DFT results

formula  symmetry  system  method  remark  result
MoTiSiC₃  P3m1  -  WC  -  DOS near EF (about ±0.2 eV) 0.443 states/eV per atom
NbRu₂Co  Pmm2  -  r2SCAN+rVV10  -  DOS near EF (about ±0.2 eV) 1.020 states/eV per atom
W₈Pt  I4/mmm  -  AM05  -  DOS near EF (about ±0.2 eV) 0.819 states/eV per atom
HfNb3C2P2  P3m1  on the lattice of TiNb3C2P2  r2SCAN+rVV10+SOC  -  DOS near EF (about ±0.2 eV) 0.232 states/eV per atom
ZrHf₄Co  P4/mmm  -  HSE  -  DOS near EF (about ±0.2 eV) 0.809 states/eV per atom
Ti₃GaC  Pm3̄m  -  r2SCAN+SOC  -  DOS near EF (about ±0.2 eV) 0.574 states/eV per atom
CrS  P6₃/mmc  -  PBEsol+SOC  not the ground state; doubtful  DOS near EF (about ±0.2 eV) 0.756 states/eV per atom
Ni₄AgCu  Amm2  -  r2SCAN+rVV10  -  DOS near EF (about ±0.2 eV) 1.048 states/eV per atom; spin polarization near the Fermi level -70.22 %; maximum site-projected spin moment 0.682 Bohr magnetons